Crystal	System	Method	Remark	Result
amorphous In-Zn oxide (In:Zn = 1:3)	Zn atom (bonded to 4 O; to 5 O without the defect; 2.60 Å from the defect) at an O vacancy holding one H (charge +1; as H on metal; the missing O was bonded to 2 In and 2 Zn; nearest metals Zn at 1.8 Å, In at 2.2 Å, In at 2.4 Å, Zn at 2.6 Å and Zn at 3.0 Å)	r²SCAN	such values missed their lab check; a learned potential made the glass	⁶⁷Zn NQCC (C_Q) 23.0 MHz; quadrupole asymmetry parameter η 0.12
amorphous oxide with a metal composition of In:Ga:Zn = 1:3:6	Zn atom (bonded to 3 O; to 4 O without the defect; 1.72 Å from the defect) at an O vacancy (charge 0; the missing O was bonded to 1 In, 1 Ga and 2 Zn; nearest metals Ga at 1.7 Å, Zn at 1.7 Å, Zn at 1.9 Å, In at 2.8 Å and Ga at 3.5 Å)	HSE06 on r²SCAN geometries	such values missed their lab check; a learned potential made the glass	⁶⁷Zn NQCC (C_Q) 25.6 MHz
amorphous oxide with a metal composition of In:Ga:Zn = 3:1:2	Zn atom (neighbours O at 1.93, 1.95 and 2.04 Å; H at 1.63 Å; nearest metal Zn at 2.88 Å; 1.63 Å from the defect) at an O vacancy holding one H (charge -1; as H on metal; the missing O was bonded to 2 In, 1 Ga and 1 Zn; nearest metals Zn at 1.9 Å, Ga at 2.0 Å, In at 2.1 Å, In at 2.4 Å and Ga at 3.4 Å)	HSE06 on r²SCAN geometries	such values missed their lab check; a learned potential made the glass; it may ionize in a larger cell; metals trap two of the electrons, and in HSE06 such forms are almost never as stable as charge +1	⁶⁷Zn NQCC (C_Q) 15.4 MHz; quadrupole asymmetry parameter η 0.41
a-InGaZnO4 cooled at a rate of 270 × 10¹² K/s	Zn atom (bonded to 4 O; 2.82 Å from the defect) at an O vacancy (charge 0; the missing O was bonded to 1 In, 1 Ga and 1 Zn; nearest metals Ga at 1.6 Å, In at 2.4 Å, Zn at 2.5 Å, Zn at 2.8 Å and In at 3.0 Å)	LAK on r²SCAN geometries	such values missed their lab check; a learned potential made the glass; it may ionize in a larger cell	⁶⁷Zn NQCC (C_Q) -22.6 MHz
amorphous oxide with a metal composition of In:Ga:Zn = 1:3:2	Zn atom (bonded to 5 O at 2.01 to 2.25 Å), defect-free, quenched sample 4	r²SCAN	such values missed their lab check; a learned potential made the glass; the sign means little, as η is near 1	⁶⁷Zn NQCC (C_Q) 20.2 MHz; quadrupole asymmetry parameter η 0.98
amorphous oxide with a metal composition of In:Ga:Zn = 5:1:3	Zn atom (bonded to 5 O; to 4 O without the defect; 3.66 Å from the defect) at an O vacancy holding one H (charge +1; as H on metal; the missing O was bonded to 3 In and 1 Zn; nearest metals Zn at 1.6 Å, In at 2.1 Å, In at 2.6 Å, Zn at 3.0 Å and In at 3.0 Å)	LAK on r²SCAN geometries	such values missed their lab check; a learned potential made the glass	⁶⁷Zn NQCC (C_Q) 35.6 MHz
amorphous oxide with a metal composition of In:Ga:Zn = 2:1:2	Zn atom (bonded to 4 O at 1.82 to 2.32 Å), defect-free, quenched sample 2	HSE06 on r²SCAN geometries	such values missed their lab check; a learned potential made the glass	⁶⁷Zn NQCC (C_Q) -41.2 MHz
In-Zn-O in the amorphous phase (In:Zn at. ratio 1:1)	Zn atom (bonded to 4 O; 2.61 Å from the defect) at an O vacancy holding two H (charge +2; as one H on metal and a hydroxyl; the missing O was bonded to 4 In; nearest metals In at 1.9 Å, In at 2.2 Å, In at 2.3 Å, In at 2.3 Å and Zn at 3.5 Å)	r²SCAN	such values missed their lab check; a learned potential made the glass	⁶⁷Zn NQCC (C_Q) -18.8 MHz; quadrupole asymmetry parameter η 0.62
amorphous oxide with a metal composition of In:Ga:Zn = 3:1:1	Zn atom (bonded to 4 O; 3.60 Å from the defect) at an O vacancy (charge 0; the missing O was bonded to 3 In; nearest metals In at 1.7 Å, In at 1.8 Å, In at 2.2 Å, In at 3.2 Å and Ga at 3.6 Å)	HSE06 on r²SCAN geometries	such values missed their lab check; a learned potential made the glass	⁶⁷Zn NQCC (C_Q) 22.8 MHz
Ga-Zn-O in the amorphous phase (Ga:Zn at. ratio 1:5)	Zn atom (bonded to 4 O at 1.86 to 2.06 Å), defect-free, quenched sample 2	LAK on r²SCAN geometries	such values missed their lab check; a learned potential made the glass	⁶⁷Zn NQCC (C_Q) 27.3 MHz
amorphous oxide with a metal composition of In:Ga:Zn = 1:1:4	Zn atom (bonded to 4 O; 3.75 Å from the defect) at interstitial H (charge -1; as H on metal; nearest metals Ga at 1.6 Å, In at 2.2 Å, Zn at 2.5 Å, In at 3.4 Å and Ga at 3.5 Å)	r²SCAN	such values missed their lab check; a learned potential made the glass; usually not the lowest form at this charge; includes a lasting rearrangement of the glass; the sign means little, as η is near 1	⁶⁷Zn NQCC (C_Q) 15.8 MHz; quadrupole asymmetry parameter η 0.97
In-Zn-O in the amorphous phase (In:Zn at. ratio 1:2)	Zn atom (bonded to 4 O; 2.53 Å from the defect) at interstitial H (charge +1; as a hydroxyl; nearest metals Zn at 2.5 Å, Zn at 2.5 Å, In at 2.7 Å, In at 2.9 Å and Zn at 3.1 Å)	HSE06 on r²SCAN geometries	such values missed their lab check; a learned potential made the glass; includes a lasting rearrangement of the glass	⁶⁷Zn NQCC (C_Q) 26.0 MHz
amorphous oxide with a metal composition of In:Ga:Zn = 4:2:3	Zn atom (bonded to 5 O; 2.81 Å from the defect) at interstitial H (charge +1; as a hydroxyl; nearest metals Zn at 2.5 Å, Zn at 2.7 Å, Zn at 2.8 Å, In at 2.9 Å and Ga at 3.6 Å)	r²SCAN	such values missed their lab check; a learned potential made the glass	⁶⁷Zn NQCC (C_Q) -22.7 MHz; quadrupole asymmetry parameter η 0.53
In-Zn-O in the amorphous phase (In:Zn at. ratio 1:5)	Zn atom (bonded to 4 O at 1.92 to 2.09 Å), defect-free, quenched sample 1	LAK on r²SCAN geometries	such values missed their lab check; a learned potential made the glass	⁶⁷Zn NQCC (C_Q) 17.2 MHz
amorphous oxide with a metal composition of In:Ga:Zn = 4:1:1	Zn atom (bonded to 4 O; 2.18 Å from the defect) at interstitial H (charge +1; as a hydroxyl; nearest metals Zn at 2.2 Å, Zn at 2.3 Å, In at 2.7 Å, In at 2.7 Å and In at 2.8 Å)	r²SCAN	such values missed their lab check; a learned potential made the glass; includes a lasting rearrangement of the glass	⁶⁷Zn NQCC (C_Q) 18.2 MHz; quadrupole asymmetry parameter η 0.77